compound  space group  theory  result
CaPd2Sb2  #129  DFT-r2SCAN  3d-projected local density of states at the Fermi level per eV per calcium atom 0.28; 4d-projected local density of states at the Fermi level per eV per palladium atom 0.28; 5s-projected local density of states at the Fermi level per eV per antimony atom 0.056; 5p-projected local density of states at the Fermi level per eV per antimony atom 0.47
Sc2VCo3  #194  DFT-r2SCAN  3d-projected local density of states at the Fermi level per eV per scandium atom 0.48; 3d-projected local density of states at the Fermi level per eV per vanadium atom 1.03; 3d-projected local density of states at the Fermi level per eV per cobalt atom 0.72